strontium hexafluorozirconate (R-3) / HSE06+BSE / E_B of the lowest-lying direct exciton: 3.892 eV / spectral position of the lowest-energy bright exciton: 6.144 eV / RI at 589 nm (incl. excitons): 1.446
Li3SeH (Pm-3m) / HSE06+BSE / E_B of the lowest-lying direct exciton: 0.378 eV / spectral position of the lowest-energy bright exciton: 4.685 eV / RI at 589 nm (incl. excitons): 2.608
B2 calcia / HSE06+BSE / E_B of the lowest-lying direct exciton: 0.378 eV / spectral position of the lowest-energy bright exciton: 4.426 eV / RI at 589 nm (incl. excitons): 2.159; vs measured: CaO (cubic, Fm-3m): refractive index = 1.838 (at 589 nm, 298 K)
tetragonal calcium titanium oxide, +1.6% uniaxial strain parallel to [100] / G0W0+BSE / E_B of the lowest-lying direct exciton: 0.479 eV / RI at 589 nm (incl. excitons): 2.440; vs measured: unstrained CaTiO3 (perovskite, Pnma): refractive index = 2.34 (mean index)
zircon-type lutetium vanadate (I41/amd) / HSE06+BSE (remark: doubtful) / E_B of the lowest-lying direct exciton: 1.312 eV / spectral position of the lowest-energy bright exciton: 3.859 eV / RI at 589 nm (incl. excitons): 2.131
elemental chlorine (Cmce), +1.5% uniaxial strain parallel to [100] / G0W0+BSE (remark: doubtful: the cell may not be fully relaxed) / E_B of the lowest-lying direct exciton: 3.427 eV / spectral position of the lowest-energy bright exciton: 5.908 eV / RI at 589 nm (incl. excitons): 1.606
CsHSe (P21/m) / HSE06+BSE / E_B of the lowest-lying direct exciton: 1.145 eV / spectral position of the lowest-energy bright exciton: 2.527 eV
MgHF (Pmn21) / HSE06+BSE / E_B of the lowest-lying direct exciton: 0.815 eV / spectral position of the lowest-energy bright exciton: 5.623 eV / RI at 589 nm (incl. excitons): 1.736